Calculated properties

ThNpS2 (R-3m) / r²SCAN / NN Np–S separation 2.81 Å / NN Th–S separation 2.86 Å
Y2MgN (P6_3/mmc) / r²SCAN / NN Y–N separation 2.41 Å / Mg–Mg nearest-neighbor distance 3.48 Å
Sr9Sb3N2 (P-3m1) / r2SCAN+rVV10 / NN Sr–N separation 2.50 Å / NN Sr–Sb separation 3.67 Å
Ti4ON (I41md) / r²SCAN / NN Ti–N separation 2.06 Å / NN Ti–O separation 2.06 Å
SrMnNiAs2 (I-4m2) / r²SCAN / NN Mn–As separation 2.42 Å / NN Ni–As separation 2.42 Å / NN Sr–As separation 3.32 Å
La2YSb3 (C2/m) / r2SCAN+rVV10 / NN Y–Sb separation 3.14 Å / NN La–Sb separation 3.21 Å
MnAl5 (I4/mcm) / r²SCAN / NN Mn–Al separation 2.46 Å
ScAg8Zn2 (C2/m) / r²SCAN / NN Ag–Zn separation 2.74 Å / NN Sc–Ag separation 2.86 Å